Q: What does rVV10 give for SSeTe2Zr2 [P3m1]?
A: The frequency of the lowest Γ-point optical mode (negative values denote imaginary frequencies) is 15.77 cm-1.